First-principles data

NaAg3Cl4 (space group Pm-3m)
functional: PBE+D3(BJ)
energy of mixing from AgCl and NaCl in the Fm-3m structure: 0.674 meV/atom